{"formula": "the reaction Ru(dmbd)* + O* → Ru* + CH3C(CH2)C(CH2)(CH3)O* on Ru(10-11)", "case": "dmbd: 2,3-dimethylbutadiene", "xc": "RPBE//rev-vdW-DF2", "remark": "the saddle is only one stage's, and another may be higher; DFT didn't follow the whole path", "activation barrier from reactants adsorbed at infinite separation [eV]": 2.81}